First-principles data

According to HSE06+D3, a free-standing 2D crystal of indium sulfide [Cmc2$_1$, #36] (1 layer thick) has a calculated E$_g$ of 2.91 eV. When bulk In2S3 (β, I41/amd) is measured, the band gap is 2.1 eV (indirect).